PET-OMat-S (machine-learned potential) gives substitutional barium on the strontium site in PdMg<sub>2</sub>Sr (Cmcm) (1 in 8) an energy of substitution of 0.15 eV.

HSE predicts that Gd substituting for Y in LaYRu2Si2 (P4mm) (1 in 4) (remark: doubtful: it includes the strain energy of another functional's geometry) has an energy of substitution of 0.24 eV.

r2SCAN+SOC predicts that substitutional tungsten on the titanium site in ordered Hf<sub>0.5</sub>Ti<sub>0.5</sub>Zn (P4/mmm) (1 in 8) (remark: doubtful: it includes the strain energy of another functional's geometry) has an energy of substitution of 1.87 eV.

optB88-vdW gives Sc substituting for Cu (site 2 of 2) in Cu2ZnGeTe4 (I-4) (1 in 8) (remark: doubtful: it includes the strain energy of another functional's geometry) an energy of substitution of -1.70 eV.